Simulation summary

Within r2SCAN, an In atom (with a share of the trapped electrons; neighbours O at 2.16, 2.19 and 2.21 Å; nearest metal Zn at 2.99 Å; 2.16 Å from the defect) at an O vacancy holding one H (charge -1; as H on metal; the missing O was bonded to 1 In, 1 Ga and 2 Zn; nearest metals Ga at 1.9 Å, Zn at 2.0 Å, In at 2.2 Å, Zn at 2.7 Å and Ga at 3.5 Å) in amorphous InGaZnO4 of low density (5.53 g/cm³) (remark: a learned potential made the glass; it may ionize in a larger cell; metals trap two of the electrons, and in HSE06 such forms are almost never as stable as charge +1) is found to have a sphere-projected s population difference for the same atom (defective minus defect-free) of 0.27.

Within r2SCAN, a Ga atom (with a share of the trapped electrons; neighbours O at 1.89, 1.92 and 2.08 Å; nearest metal Ga at 2.54 Å; 1.28 Å from the defect) at an O vacancy holding one H (charge -1; as H on metal; the missing O was bonded to 3 Ga; nearest metals Ga at 1.3 Å, Ga at 1.6 Å, Ga at 2.6 Å, Ga at 3.5 Å and Ga at 3.5 Å) in Ga2O3 (amorphous) (remark: a learned potential made the glass; metals trap two of the electrons, and in HSE06 such forms are almost never as stable as charge +1) is found to have a sphere-projected s population difference for the same atom (defective minus defect-free) of 0.13.

A Zn atom (with a share of the trapped electrons; neighbours O at 2.02, 2.02 and 2.05 Å; nearest metal In at 2.71 Å; 1.7 Å from the defect) at an O vacancy (charge 0; the missing O was bonded to 2 In and 3 Zn; nearest metals Zn at 1.7 Å, In at 2.0 Å, Zn at 2.2 Å, Zn at 2.6 Å and In at 2.6 Å) in In-Zn-O in the amorphous phase (In:Zn at. ratio 1:1) was studied in r2SCAN (remark: a learned potential made the glass), where its sphere-projected s population difference for the same atom (defective minus defect-free) equals 0.05.

A Ga atom (with a share of the trapped electrons; neighbours O at 1.83, 1.85 and 1.90 Å; nearest metal In at 2.64 Å; 2.47 Å from the defect) at an O vacancy holding one H (charge -1; as H on metal; the missing O was bonded to 2 In and 2 Zn; nearest metals Zn at 2.0 Å, In at 2.3 Å, In at 2.4 Å, Ga at 2.5 Å and Zn at 2.6 Å) in In-Ga-Zn oxide (amorphous, 3:1:1 metal atomic ratio) was studied in r2SCAN (remark: a learned potential made the glass; it may ionize in a larger cell; metals trap two of the electrons, and in HSE06 such forms are almost never as stable as charge +1), where its sphere-projected s population difference for the same atom (defective minus defect-free) equals 0.07.

A Zn atom (with a share of the trapped electrons; neighbours O at 2.01, 2.01 and 2.12 Å; nearest metal Zn at 2.44 Å; 4.29 Å from the defect) at interstitial H (charge -1; as a hydroxyl; nearest metals Zn at 2.2 Å, Zn at 2.4 Å, Zn at 2.4 Å, In at 2.6 Å and Zn at 2.7 Å) in In-Zn-O in the amorphous phase (In:Zn at. ratio 1:3) was studied in r2SCAN (remark: a learned potential made the glass; it may ionize in a larger cell; metals trap two of the electrons, and in HSE06 such forms are almost never as stable as charge +1; includes a lasting rearrangement of the glass), where its sphere-projected s population difference for the same atom (defective minus defect-free) equals 0.08.

An In atom (with a share of the trapped electrons; neighbours O at 2.08, 2.20 and 2.32 Å; nearest metal In at 3.14 Å; 1.65 Å from the defect) at an O vacancy (charge 0; the missing O was bonded to 2 In and 1 Ga; nearest metals In at 1.7 Å, In at 1.8 Å, Ga at 2.4 Å, In at 3.0 Å and Ga at 3.4 Å) in amorphous In-Ga-Zn oxide (In:Ga:Zn = 3:2:1) was studied in r2SCAN (remark: a learned potential made the glass), where its sphere-projected s population difference for the same atom (defective minus defect-free) equals 0.16.

An In atom (with a share of the trapped electrons; neighbours O at 2.21, 2.28, 2.32 and 2.48 Å; nearest metal Ga at 2.95 Å; 1.77 Å from the defect) at an O vacancy (charge 0; the missing O was bonded to 2 In and 2 Ga; nearest metals Ga at 1.8 Å, In at 1.8 Å, Ga at 2.2 Å, In at 2.8 Å and Ga at 3.5 Å) in In-Ga-O in the amorphous phase (In:Ga at. ratio 1:2) was studied in r2SCAN (remark: a learned potential made the glass; includes a lasting rearrangement of the glass), where its sphere-projected s population difference for the same atom (defective minus defect-free) equals 0.24.

Within r2SCAN, a Zn atom (with a share of the trapped electrons; neighbours O at 2.04, 2.11, 2.29 and 2.44 Å; nearest metal Ga at 2.44 Å; 5.19 Å from the defect) at an O vacancy holding one H (charge -1; as H on metal; the missing O was bonded to 2 Ga and 1 Zn; nearest metals Ga at 1.8 Å, Zn at 1.9 Å, Ga at 2.7 Å, Ga at 3.1 Å and Ga at 3.4 Å) in amorphous In-Ga-Zn oxide (In:Ga:Zn = 1:1:4) (remark: a learned potential made the glass; it may ionize in a larger cell; metals trap two of the electrons, and in HSE06 such forms are almost never as stable as charge +1) is found to have a sphere-projected s population difference for the same atom (defective minus defect-free) of 0.12.

An In atom (with a share of the trapped electrons; neighbours O at 2.11, 2.19, 2.21 and 2.26 Å; nearest metal In at 2.83 Å; 3.32 Å from the defect) at interstitial H (charge -1; as a hydroxyl; nearest metals Ga at 2.4 Å, Zn at 2.6 Å, Zn at 2.8 Å, In at 2.9 Å and Ga at 3.0 Å) in In-Ga-Zn oxide (amorphous, 4:2:3 metal atomic ratio) was studied in r2SCAN (remark: a learned potential made the glass; metals trap two of the electrons, and in HSE06 such forms are almost never as stable as charge +1), where its sphere-projected s population difference for the same atom (defective minus defect-free) equals 0.13.

Within r2SCAN, an In atom (with a share of the trapped electrons; neighbours O at 2.20, 2.21 and 2.23 Å; H at 2.44 Å; nearest metal In at 2.96 Å; 1.91 Å from the defect) at an O vacancy holding one H (charge -1; as H on metal; the missing O was bonded to 4 In; nearest metals In at 1.9 Å, In at 2.2 Å, In at 2.3 Å, In at 2.7 Å and Zn at 2.9 Å) in In-Zn-O in the amorphous phase (In:Zn at. ratio 1:2) (remark: a learned potential made the glass; it may ionize in a larger cell; metals trap two of the electrons, and in HSE06 such forms are almost never as stable as charge +1) is found to have a sphere-projected s population difference for the same atom (defective minus defect-free) of 0.22.

Within r2SCAN, a Zn atom (with a share of the trapped electrons; neighbours O at 1.94, 1.96 and 2.12 Å; nearest metal In at 2.57 Å; 2.65 Å from the defect) at interstitial H (charge -1; as a hydroxyl; nearest metals Ga at 2.5 Å, Ga at 2.6 Å, Zn at 2.6 Å, In at 2.8 Å and Ga at 2.8 Å) in In-Ga-Zn oxide (amorphous, 1:2:1 metal atomic ratio) (remark: a learned potential made the glass; it may ionize in a larger cell; metals trap two of the electrons, and in HSE06 such forms are almost never as stable as charge +1) is found to have a sphere-projected s population difference for the same atom (defective minus defect-free) of 0.06.

An In atom (with a share of the trapped electrons; neighbours O at 2.14, 2.16, 2.21 and 2.36 Å; nearest metal In at 2.69 Å; 2.25 Å from the defect) at an O vacancy holding one H (charge -1; as H on metal; the missing O was bonded to 3 In; nearest metals In at 2.1 Å, In at 2.2 Å, In at 2.3 Å, In at 2.6 Å and In at 3.6 Å) in In-Ga-Zn oxide (amorphous, 10:1:1 metal atomic ratio) was studied in r2SCAN (remark: a learned potential made the glass; it may ionize in a larger cell; metals trap two of the electrons, and in HSE06 such forms are almost never as stable as charge +1), where its sphere-projected s population difference for the same atom (defective minus defect-free) equals 0.17.

Within r2SCAN, an In atom (with a share of the trapped electrons; neighbours O at 2.14, 2.18, 2.26 and 2.56 Å; nearest metal Ga at 2.63 Å; 1.39 Å from the defect) at an O vacancy (charge 0; the missing O was bonded to 1 In and 2 Ga; nearest metals In at 1.4 Å, Ga at 2.0 Å, Ga at 2.5 Å, Zn at 3.5 Å and Ga at 3.5 Å) in In-Ga-Zn oxide (amorphous, 2:3:1 metal atomic ratio) (remark: a learned potential made the glass) is found to have a sphere-projected s population difference for the same atom (defective minus defect-free) of 0.20.

An In atom (with a share of the trapped electrons; neighbours O at 2.11, 2.15, 2.16, 2.28 and 2.41 Å; nearest metal In at 2.98 Å; 2.26 Å from the defect) at an O vacancy holding one H (charge -1; as H on metal; the missing O was bonded to 4 In; nearest metals In at 1.9 Å, In at 2.0 Å, In at 2.3 Å, In at 2.3 Å and Ga at 3.5 Å) in amorphous In-Ga-Zn oxide (In:Ga:Zn = 3:1:2) was studied in r2SCAN (remark: a learned potential made the glass; metals trap two of the electrons, and in HSE06 such forms are almost never as stable as charge +1), where its sphere-projected s population difference for the same atom (defective minus defect-free) equals 0.06.

An In atom (with a share of the trapped electrons; neighbours O at 2.18, 2.23, 2.27, 2.29 and 2.42 Å; nearest metal Ga at 2.64 Å; 2.75 Å from the defect) at interstitial H (charge -1; as a hydroxyl; nearest metals Zn at 2.3 Å, Ga at 2.4 Å, Ga at 2.4 Å, In at 2.8 Å and In at 2.9 Å) in In-Ga-Zn oxide (amorphous, 2:2:1 metal atomic ratio) was studied in r2SCAN (remark: a learned potential made the glass; it may ionize in a larger cell; metals trap two of the electrons, and in HSE06 such forms are almost never as stable as charge +1), where its sphere-projected s population difference for the same atom (defective minus defect-free) equals 0.08.

Within r2SCAN, a Ga atom (with a share of the trapped electrons; neighbours O at 1.84, 1.89 and 2.01 Å; nearest metal Ga at 2.42 Å; 2.49 Å from the defect) at an O vacancy holding one H (charge -1; as H on metal; the missing O was bonded to 3 Ga; nearest metals Ga at 1.8 Å, Ga at 2.4 Å, Ga at 2.5 Å, Ga at 2.6 Å and Zn at 3.0 Å) in Ga-Zn-O in the amorphous phase (Ga:Zn at. ratio 2:1) (remark: a learned potential made the glass; metals trap two of the electrons, and in HSE06 such forms are almost never as stable as charge +1) is found to have a sphere-projected s population difference for the same atom (defective minus defect-free) of 0.11.

Within r2SCAN, a Ga atom (with a share of the trapped electrons; neighbours O at 1.85, 1.94 and 1.97 Å; nearest metal Ga at 2.58 Å; 1.32 Å from the defect) at an O vacancy (charge 0; the missing O was bonded to 2 Ga and 1 Zn; nearest metals Ga at 1.3 Å, Ga at 1.3 Å, Zn at 3.0 Å, Zn at 3.0 Å and Zn at 3.5 Å) in In-Ga-Zn oxide (amorphous, 1:3:6 metal atomic ratio) (remark: a learned potential made the glass; includes a lasting rearrangement of the glass) is found to have a sphere-projected s population difference for the same atom (defective minus defect-free) of 0.08.

Within r2SCAN, a Zn atom (with a share of the trapped electrons; neighbours O at 2.07, 2.17 and 2.21 Å; H at 1.74 Å; nearest metal Zn at 2.43 Å; 1.69 Å from the defect) at an O vacancy holding one H (charge -1; as H on metal; the missing O was bonded to 4 Zn; nearest metals Zn at 1.7 Å, Zn at 2.1 Å, Zn at 2.2 Å, Zn at 2.7 Å and Ga at 3.1 Å) in Ga-Zn-O in the amorphous phase (Ga:Zn at. ratio 1:5) (remark: a learned potential made the glass; it may ionize in a larger cell; metals trap two of the electrons, and in HSE06 such forms are almost never as stable as charge +1) is found to have a sphere-projected s population difference for the same atom (defective minus defect-free) of 0.06.

Within r2SCAN, a Ga atom (with a share of the trapped electrons; neighbours O at 1.88, 1.92 and 1.92 Å; nearest metal Ga at 2.56 Å; 1.55 Å from the defect) at an O vacancy (charge 0; the missing O was bonded to 1 In and 2 Ga; nearest metals Ga at 1.5 Å, Ga at 1.6 Å, In at 2.3 Å, Zn at 3.1 Å and Ga at 3.4 Å) in In-Ga-Zn oxide (amorphous, 1:1:2 metal atomic ratio) (remark: a learned potential made the glass) is found to have a sphere-projected s population difference for the same atom (defective minus defect-free) of 0.09.

A Zn atom (with a share of the trapped electrons; neighbours O at 2.00, 2.02 and 2.07 Å; nearest metal Ga at 2.38 Å; 3.23 Å from the defect) at interstitial H (charge -1; as a hydroxyl; nearest metals Ga at 2.3 Å, Zn at 2.4 Å, Ga at 2.7 Å, Ga at 2.8 Å and Zn at 2.9 Å) in amorphous Ga-Zn oxide (Ga:Zn = 1:2) was studied in r2SCAN (remark: a learned potential made the glass; metals trap two of the electrons, and in HSE06 such forms are almost never as stable as charge +1), where its sphere-projected s population difference for the same atom (defective minus defect-free) equals 0.14.

Within r2SCAN, an In atom (with a share of the trapped electrons; neighbours O at 2.07, 2.21, 2.31 and 2.58 Å; nearest metal Ga at 2.70 Å; 2.06 Å from the defect) at an O vacancy holding one H (charge -1; as H on metal; the missing O was bonded to 4 In; nearest metals In at 2.1 Å, In at 2.3 Å, In at 2.3 Å, In at 2.6 Å and Ga at 3.1 Å) in In-Ga-O in the amorphous phase (In:Ga at. ratio 1:1) (remark: a learned potential made the glass; it may ionize in a larger cell; metals trap two of the electrons, and in HSE06 such forms are almost never as stable as charge +1) is found to have a sphere-projected s population difference for the same atom (defective minus defect-free) of 0.20.

Within r2SCAN, an In atom (with a share of the trapped electrons; neighbours O at 2.14, 2.18, 2.18 and 2.35 Å; nearest metal In at 2.80 Å; 4.04 Å from the defect) at interstitial H (charge -1; as a hydroxyl; nearest metals In at 2.6 Å, In at 2.7 Å, Zn at 2.8 Å, Ga at 2.8 Å and Zn at 3.2 Å) in In-Ga-Zn oxide (amorphous, 2:1:1 metal atomic ratio) (remark: a learned potential made the glass; it may ionize in a larger cell; metals trap two of the electrons, and in HSE06 such forms are almost never as stable as charge +1) is found to have a sphere-projected s population difference for the same atom (defective minus defect-free) of 0.13.

Within r2SCAN, a Ga atom (with a share of the trapped electrons; neighbours O at 1.92, 1.97 and 1.98 Å; nearest metal Ga at 2.54 Å; 2.86 Å from the defect) at interstitial H (charge -1; as a hydroxyl; nearest metals Zn at 2.4 Å, Ga at 2.4 Å, Ga at 2.9 Å, Ga at 3.1 Å and Ga at 3.6 Å) in amorphous Ga-Zn oxide (Ga:Zn = 5:1) (remark: a learned potential made the glass; metals trap two of the electrons, and in HSE06 such forms are almost never as stable as charge +1; includes a lasting rearrangement of the glass) is found to have a sphere-projected s population difference for the same atom (defective minus defect-free) of 0.24.

Within r2SCAN, an In atom (with a share of the trapped electrons; neighbours O at 2.08, 2.09, 2.34 and 2.46 Å; nearest metal Ga at 2.62 Å; 2.65 Å from the defect) at interstitial H (charge -1; as a hydroxyl; nearest metals Zn at 2.4 Å, Zn at 2.5 Å, In at 2.6 Å, In at 2.6 Å and In at 2.7 Å) in In-Ga-Zn oxide (amorphous, 2:1:3 metal atomic ratio) (remark: a learned potential made the glass; metals trap two of the electrons, and in HSE06 such forms are almost never as stable as charge +1; includes a lasting rearrangement of the glass) is found to have a sphere-projected s population difference for the same atom (defective minus defect-free) of 0.10.